DFT results

Crystal & Space group & Case & Functional & Remark & Result \\
\hline
isolated system of one neutral krypton atom and one neutral iridium atom & - & most stable electronic state found within the spin-unrestricted approach & scalar-relativistic Hartree-Fock & unlike r2SCAN's & Nα − Nβ at R = 0.35 Å 1; Nα − Nβ at R = 2.2 Å 3 \\
a-InGaZnO (In:Ga:Zn = 5:1:6) & - & O atom (bonded to 2 In and 1 Zn; to 2 In and 2 Zn without the defect; 2.28 Å from the defect) at an O vacancy holding one H (charge +1; as H on metal; the missing O was bonded to 1 In, 1 Ga and 1 Zn; nearest metals Zn at 1.8 Å, Ga at 2.0 Å, In at 2.7 Å, Zn at 3.3 Å and Zn at 3.4 Å) & HSE06 on r2SCAN geometries & such values missed their lab check; a learned potential made the glass & nuclear quadrupole coupling constant C_Q of ¹⁷O 5.23 MHz \\
clean (110) surface of RuAl & - & recoil ejection of Al from the surface, kick along the outward normal to the Al atom, which has 6 Al-Ru and 4 Al-Al bonds to the surface and lies 0.01 Å below the highest atom, 1.00 nm² cell at 0 K & PBEsol on r2SCAN geometries & not checked against measurements & frozen-geometry removal energy E_rem of neutral Al 7.46 eV \\
Ru(0001), with a quarter layer of O in hcp hollows (2×2) & - & C atom (bonded to 2 H, C and Ru; one of 2 alike) of intact adsorbed tricarbonyl(2,3-dimethylbutadiene)ruthenium, coverage 0.99 per nm² & r2SCAN ΔSCF on r2SCAN+rVV10 geometries & its lab check passed, but had no case like this; at best metastable, as a reacted form is lower & C 1s BE (vs. EF, one-point calibration to experiment) 283.67 eV \\
a rearranged form of fluorinated monoclinic ZrO2(-111), with F, after adsorbing 4.5 HF per nm² & - & 1.33 nm² cell & r2SCAN+rVV10 & a rebuilt layer, which a real surface needn't reach & mean Bader charge per added fluorine atom bonded to 1 Zr -0.66 e; mean bonded F-Zr interatomic distance, added F attached to 1 Zr 1.890 Å \\
free-standing (011) slab of antipolar orthorhombic (Pbca) Hf0.5Zr0.5O2 with 5 cation layers & - & indices defined for lattice constants 10.0, 5.2, 5.1 Å, hafnium and zirconium occupying alternate planes, nothing adsorbed & one-shot HSE06 on r2SCAN+rVV10 orbitals and geometries & not checked against measurements & parent bulk phase energy with the monoclinic (P21/c) bulk set to zero 54.8 meV per cation \\
amorphous InGaZnO4 (cooled at 270 K/ps) & - & hydroxyl's O at interstitial H (charge +1) & HSE06 on r2SCAN geometries & such values missed their lab check; a learned potential made the glass; some sites include a lasting rearrangement of the glass & size of the quadrupole coupling C_Q of ¹⁷O (mean over the 6 sites where it's bonded to 1 In, 1 Ga and 1 Zn) 5.16 MHz; mean absolute nuclear quadrupole coupling constant C_Q of oxygen-17 across the 5 sites bonded to 1 indium and 2 zinc neighbours 5.38 MHz \\
gaseous Te(NH2)(NEtMe) & - & name: amido(ethylmethylamido)tellurium & ωB97X-D3(BJ) & - & centre-to-ligand Te–N distance 2.005 Å; bond angle ∠(N–Te–N) 104 ° \\
a-InGaZnO (In:Ga:Zn = 2:1:2) & - & O atom (neighbours Ga at 1.82 Å (which has 4 O), Zn at 1.99 Å (4 O), In at 2.06 Å (5 O)), defect-free, melt-quenched sample 1 & r2SCAN & not checked against measurements; a learned potential made the glass & initial-state ΔBE(O 1s) vs. the O mean in the defect-free film -0.24 eV \\
α-aluminum(III) oxide & - & H_{i}-H_{i} pair, charge +1, spin 1/2, about C1 symmetry, nucleus: Al with 6 O at 1.90 to 1.93 Å and 1 H at 1.98 Å, 1.98 Å from the atom with the most spin & HSE06 & this charge is never the stable one; the isotropic part lacks core polarization & ²⁷Al principal hyperfine constant Aii (smallest in magnitude) -19.6 MHz; ²⁷Al principal hyperfine constant Aii (middle in magnitude) -23.2 MHz; largest-magnitude principal component of A(²⁷Al) -23.3 MHz \\
bare (001) face of TiSi2 in the C54 structure (Strukturbericht notation) & - & MoO2Cl2 adsorbed on a full inhibitor layer of ethanol (bound by EtOH → C2H5O* + H*; 5.1 per nm²), less one molecule per cell,, in-plane cell area 1.57 nm² & r2SCAN+rVV10 & not checked against measurements; the slab has a lower form & ΔE_ads for the molecularly adsorbed state (negative = stable) -1.93 eV \\
amorphous SiO2 with 4.1 OH groups per square nanometer & - & reaction O-H* + (O)2SiHCl* → (O)3SiH* + HCl (later ligand exchange; following O-H* + SiHCl3 → O-SiHCl2* + HCl and then O-H* + O-SiHCl2* → (O)2SiHCl* + HCl; the grafted Si is bonded to two O of the surface), in-plane supercell area 1.45 nm² & r2SCAN+rVV10 & this method missed its lab check on barriers; may be largely strain; one patch of a glass that a learned potential made & activation energy 2.16 eV; barrier for the back reaction of the adsorbed products 0.41 eV \\
F atom elimination from MoOF upon gas-phase electron capture to leave the MoO⁻ anion & - & - & PBE0-D3(BJ)//ωB97X-D3(BJ) & not checked against measurements; a ground state's spin is unsure & reaction threshold energy from thermochemistry at 0 K 4.93 eV \\
aqueous cleavage of the Si-Si bond of Si(OSiH3)3-SiH3 (a cluster model of silicon under its native oxide) by HF & - & 3 added explicit waters, c(etchant) = 1 mol/L, along the associative path & ωB97M-V/SMD//B3LYP-D4 & this method missed its lab check & ΔGRC relative to isolated reactants (T = 25 °C) 36.9 kJ/mol; Gibbs free energy of the first transition state (Si-F bond formation and 2 H transfers) relative to the separated reactants at 25 °C 59.9 kJ/mol; Gibbs free energy of the first intermediate (adduct) relative to the separated reactants at 25 °C 54.7 kJ/mol; Gibbs free energy of TS2 (Si–Si bond cleavage) relative to the separated reactants at 25 °C 99.8 kJ/mol; ΔG(IM2) relative to isolated reactants (bond cleaved, new group on central atom, T = 25 °C) 83.0 kJ/mol; Gibbs free energy of TS3 (H transfer) relative to the separated reactants at 25 °C 83.2 kJ/mol \\
tetragonal P42/nmc Hf0.5Zr0.5O2 with Ca substituting 6.25% of the cation sites and charge-compensating vacancies on 3.12% of the O sites & - & coherent with the (001) plane of the polar phase at 0% biaxial strain, in its own most stable orientation, one SQS supercell (Hf15Zr15Ca2O62) & r2SCAN+rVV10 & the tetragonal cell is distorted, and is tetragonal only on average & effective coordination number (ECN) of O 3.4; average bond distance of O to its bonded neighbors 2.146 Å \\
dissociative (e,2e) ionization of gas-phase Sn(OH) to OH⁺ and neutral Sn & - & - & PBE0-D3(BJ)//ωB97X-D3(BJ) & not checked against measurements; an atom's spin-orbit lowering may be too small & reaction threshold energy from thermochemistry at 0 K 16.59 eV \\
(2×1) phase of H-covered Si(001) & - & reaction H* + H* → H2(g) (recombinative desorption) at the two atoms of one dimer (Si-H and Si-H), in-plane supercell area 2.36 nm² & r2SCAN+rVV10 & - & zero-point energy correction to the activation energy -0.10 eV; change in zero-point energy on reaction to the separated products -0.16 eV \\
gas-phase dissociative ionization e⁻ + Si(NEtMe)(OMe)2 → Si(OMe)2⁺ + NEtMe + 2 e⁻ & - & - & r2SCAN-D4//ωB97X-D3(BJ) & not checked against measurements & reaction threshold energy from thermochemistry at 0 K 10.24 eV \\
rhombohedral sodium tin sulfide (NaSnS2) & R-3m & r2SCAN-relaxed structure & r2SCAN + Boltzmann transport with a constant mean free path & this method missed its lab check; the lattice has imaginary phonons at 295 K in one or more functionals; so anisotropic that a polycrystal's value can lie far from the mean & apparent carrier concentration from the magnitude of the mean Hall coefficient at 295 K 6.32 ×10²² cm⁻³; Hall mobility per nanometre of carrier mean free path (T = 295 K) 0.479 cm²/Vs \\
clean Cu(111) surface & - & reaction [C6H5N]H* + RuO4 → [C6H5N]ORuO2(OH)* at a full inhibitor layer of aniline (bound by aniline → C6H6N* + ½ H2; 5.4 per nm²), in-plane cell area 1.48 nm², pressure of the gas 10 Pa & transition-state theory on r2SCAN+rVV10 & not checked against measurements; with estimated vibrations & log10 of the site-normalized net reaction rate in s⁻¹ at 150 °C, with competing channels neglected -1.2; log10 of the site-normalized net reaction rate in s⁻¹ at 250 °C, with competing channels neglected -1.0; log10 of the site-normalized net reaction rate in s⁻¹ at 350 °C, with competing channels neglected -1.0 \\
gaseous Au(CNMe) & - & name: (methyl isocyanide)gold & ωB97M-V//ωB97X-D3(BJ) & not checked against measurements & vertical ionization energy 6.24 eV; IE_ad 6.18 eV; adiabatic EA with the anion optimized to a complex of weakly interacting fragments 1.57 eV \\
RuSi & Pm-3m & free-standing 0.21 nm thick (110) film, 1 atomic layer & PBEsol on rescaled r2SCAN geometries & this method missed its lab check on elements' work functions & workfunction ϕ 5.19 eV \\
4H-carborundum & - & N_{i}-N_{i} pair, 4H polytype, charge 0, C1 symmetry, local vibrational mode: the 4th highest of 5 found about its light atoms & r2SCAN & may lie within the host's longitudinal optical band & mode KE fraction on one C (1.43 Å from defect N) 0.24; fractional contribution of a nearby carbon atom to the kinetic energy of the mode (greater of 2 such contributions) 0.12; fraction of the mode's kinetic energy on the defect N atom that is farther from its nearest C 0.10; fractional contribution of a nearby carbon atom to the kinetic energy of the mode (lesser of 2 such contributions) 0.09; mode KE fraction on one Si (1.66 Å from defect N) 0.07; fraction of the mode's kinetic energy on the defect N atom that is closer to its nearest C 0.05 \\
SrTiO3–SrSnO3 perovskite superlattice with (111) orientation & - & alternating layers 1 and 1 cation planes thick, mechanically free & PBEsol & not checked against measurements & formation energy relative to 0.5 perovskite SrTiO3 + 0.5 perovskite SrSnO3 43.0 meV per formula unit \\
Al0.83Sc0.17N (wurtzite), La content 2.08% of cation sites & - & fully relaxed Al39Sc8LaN48 supercell, one special quasi-random structure & PBEsol & - & c-axis longitudinal speed of sound under open-circuit conditions 9.25 km/s \\
Rh/graphene (single adatom) & - & adsorption only, no surface reaction & r2SCAN+rVV10 & this method missed its lab check & binding energy relative to the free atom (positive = bound) 1.40 eV \\
additional copper atom in the amorphous SrTiO3 matrix & - & in charge state +2, EF = (E_VBM + E_CBM)/2, averaged over the most favourable site per cell & r2SCAN+rVV10 on r2SCAN geometries & not checked against measurements; a learned potential made the glass & dissolution energy relative to bulk Cu 0.64 eV; E_sol (ref. free Cu atom) -3.50 eV \\
a-InGaZnO (In:Ga:Zn = 1:3:2) & - & Zn atom (bonded to 5 O; to 4 O without the defect; 2.75 Å from the defect) at interstitial H (charge +1; as a hydroxyl; nearest metals Zn at 2.4 Å, Zn at 2.5 Å, In at 2.6 Å, Zn at 2.7 Å and Zn at 3.0 Å) & LAK on r2SCAN geometries & such values missed their lab check; a learned potential made the glass & ⁶⁷Zn C_Q 30.4 MHz \\
GaN (wurtzite), In content 8.33% of cation sites & - & (0001) film, in-plane biaxial strain -2%, a single quasi-random Ga44In4N48 configuration & r2SCAN+rVV10 & not checked against measurements & a-axis length 3.143 Å; cell length c 5.272 Å \\
H_i defect in amorphous In-Ga oxide, cation ratio In:Ga = 1:5 & - & sample #5, 180 atoms & HSE06 (relaxed in HSE06) + transition-state theory with r2SCAN prefactors & a learned potential made the glass; the activation energy is too high, to judge by measurements & log D (base 10, D in cm²/s) for the +1 charge state at 100 °C -17.4; log D (base 10, D in cm²/s) for the +1 charge state at 200 °C -14.0; log D (base 10, D in cm²/s) for the +1 charge state at 300 °C -11.8; log D (base 10, D in cm²/s) for the +1 charge state at 400 °C -10.4 \\
hexagonal rhenium carbide (Re2C) & P63/mmc & r2SCAN-relaxed structure & HSE06 & - & ballistic conductance per unit area across the (0001) plane 0.888 ×10¹⁵ S/m²; ballistic conductance per unit area across the (10-10) plane 0.494 ×10¹⁵ S/m²; ballistic conductance per unit area across the (11-20) plane 0.490 ×10¹⁵ S/m²; ballistic conductance per unit area across the (10-11) plane 0.553 ×10¹⁵ S/m² \\
lone Ga atom on a substrate-free pristine 1H-MoTe2 single layer & - & - & rev-vdW-DF2 on r2SCAN+rVV10 geometries & not checked against measurements & out-of-plane migration barrier through the layer from the landing site 2.24 eV \\